{"formula": "the reaction Ru(cod)(CO)3* → Ru(cyclo[CCH2CH2CHCHCH2CH2CH])(CO)3* + H* on Ru(0001) precovered with 7.5 NH per nm²", "case": "1.59 nm² cell, cod: 1,5-cyclooctadiene", "xc": "rev-vdW-DF2", "remark": "this method missed its lab check on clean surfaces' barriers; the layer has a lower arrangement that the search missed; the barrier may be too high, as the path starts above the reactants' lowest state; the saddle has no imaginary mode on a rigid slab", "saddle-point energy with respect to the gaseous reactant [eV]": -2.14, "ΔΔE_TS (covered − clean, each vs. gas phase) [eV]": 1.61}
{"formula": "CH3OH* → CH3O* + H* over Mo(110) carrying 1.1 PhMe/nm²", "case": "supercell area of 1.75 nm²", "xc": "r²SCAN+rVV10//rev-vdW-DF2", "remark": "the same calculation in rev-vdW-DF2 missed its lab check on clean surfaces' barriers; any barrier to entering the layer is left out", "saddle-point energy with respect to the gaseous reactant [eV]": -0.61}
{"formula": "N2H4(ad) → 2 NH2(ad) on Ir(111) (CO precoverage: 7.8 nm⁻²)", "case": "supercell area of 1.03 nm²", "xc": "optB88-vdW//rev-vdW-DF2", "remark": "the same calculation in rev-vdW-DF2 missed its lab check on clean surfaces' barriers; the layer rearranges into a higher form than its reference, and a lower one may exist; any barrier to entering the layer is left out; the saddle is mainly another motion than the bond's breaking", "saddle-point energy with respect to the gaseous reactant [eV]": -0.78}
{"formula": "formation of Rh(CO)2* and CH2CHCH2* from Rh(CH2CHCH2)(CO)2* on rhodium (111) precovered with NH at an areal density of 6.0 × 10¹⁴ cm⁻²", "case": "supercell area of 1.01 nm²", "xc": "optB88-vdW//rev-vdW-DF2", "remark": "the same calculation in rev-vdW-DF2 missed its lab check on clean surfaces' barriers; the barrier may be too high, as the path starts above the reactants' lowest state; the layer rearranges into a higher form than its reference, and a lower one may exist; DFT didn't follow the whole path", "saddle-point energy with respect to the gaseous reactant [eV]": -1.06, "ΔΔE_TS (covered − clean, each vs. gas phase) [eV]": 1.58}